Computed values

crystal, space group, case, theory, remark, result
Co2Fe5NiPt2, P4mm, "(110) surface, 5.7 Å thick layer", r²SCAN, -, largest single-site spin moment (m_max) 3.442 μ_B
Ag3Au2La3, P31m, "Au-site Li (Li_Au), on 1 of 6 sublattice sites", r²SCAN, -, D(E) averaged from about 0.4 eV below to about 0.4 eV above E_F 0.768 states/eV per atom
Ti2N, P-31m, "(10-10) surface, 11.8 Å film", BEEF-vdW, -, work function 3.4 eV
Ba4Br4Ge, C2/m, "neutral Ba-site vacancy (V_Ba) (next to 5 Br and 1 Ge), 27 atoms per supercell", PBE0-1/3, doubtful, computed largest gap near E_F 1.704 eV; computed energy gap between occupied and unoccupied states 1.704 eV; net spin magnetic moment per cell 2 μ_B; largest single-site spin moment (m_max) 0.382 μ_B
ordered Cu2CoSi0.5Ge0.5O5, Cm, -, GGA-PBEsol, doubtful, ΔE_mix vs. C2/m Cu2CoSiO5 and C2/m Cu2CoGeO5 0.855 meV atom⁻¹
ordered Cd0.4Hg0.4Zn0.2S, I-4m2, "(100) surface, 4.0 Å thick layer", r²SCAN, -, specific surface energy 0.3 J/m2
CuRhSnTi, F-43m, "(110) surface, 6.6 Å thick layer", r²SCAN, -, average nearest-neighbour interatomic distance 2.604 angstrom; slab thickness d between the centres of the outermost atoms 4.876 angstrom; min. internuclear distance 2.537 angstrom
Mn7O12Y, Im-3, "neutral Mn-site vacancy (V_Mn) (4-fold site), 40-atom cell, μ_i = μ_i(pure element)", BEEF-vdW, not the ground state; doubtful: it includes the strain energy of another functional's geometry, defect formation enthalpy ΔH_f 2.2 eV